Computed values

formula  space group  case  method  remark  result
CoPdNi2  Cm  neutral Ni_Co center, 36-atom supercell, referenced to the pure elements  SOGGA  doubtful: it includes the strain energy of another functional's geometry  formation energy 0.11 eV
BaSrMgSi2O7  P21  -  PBEsol  -  volume 14.4 Å³/atom
Y5CuTe4  I4/m  Ag substituting for Cu, 1 in 4  r2SCAN  -  density of states within about 0.4 eV of the Fermi level 0.517 states/eV per atom
RbScO2  -  slab model of the (110) surface, film thickness ~10 Å, plane indexed on the ordered lattice, Cs replacing the outermost Rb atoms  HSE06  -  electron affinity 1.11 eV
Pd4Au2Cu5  C2/m  -  optB88-vdW  -  density of states within about 0.4 eV of the Fermi level 0.396 states/eV per atom
CdHg3Te4  P-4m2  In substituting for Hg (site 2 of 2), 1 in 12  r2SCAN+SOC  doubtful: it includes the strain energy of another functional's geometry  substitution energy 0.07 eV
Mo4W5Ir3Pt3Al9  P1  -  HSE06  -  energy of mixing from Mo3IrPtAl3 and W3IrPtAl3 in the P3 structure -0.970 meV/atom
TaMn2S6  C2/m  neutral V_S center (next to 3 Mn), 27-atom host supercell  rVV10  -  density of states within about 0.4 eV of the Fermi level 0.467 states/eV per atom; spin polarisation near the Fermi level -36.76 %; net spin moment of the cell 15.66 μB; largest spin moment on one atom 2.723 μB
stannite-type Cu2HgSnSe4  -  Ta_Sn center, 1 in every 4 substituted  MACE-MPA-0 (machine-learned potential)  -  substitution energy -0.15 eV
ScRhZn4  F-43m  neutral V_Rh center, 24-atom host supercell  optB86b-vdW  -  calculated gap between filled and empty levels 0.000 eV
Tl3SeF  P21/m  (100) surface, 15.2 Å film  LDA  -  electron affinity 3.41 eV
Ti5InGa2  I4/mcm  neutral Ga vacancy, 32-atom cell, from the pure elements  AM05  doubtful: it includes the strain energy of another functional's geometry  formation energy 2.66 eV